Calculated properties

Tl$_{3}$BiF$_{6}$ (Fm$\bar{3}$m, No. 225), pressure: 0.5 GPa
functional: PBE
hole effective mass (harmonic mean over directions): 0.391 m_e